O vacancy in the near-interface region of a SiO2/Si3N4 heterostructure, interface 2, depth 0.4 Å into a-Si3N4, 2 silicon neighbors by r2SCAN meta-GGA (remark: one site in one model; a metastable level in HSE06; the glass itself may hold the carrier; the same calculation in HSE06 missed its lab check) -> trap energy ET − EV for the +2/+1 transition, with respect to the a-Si3N4 valence band 0.29 eV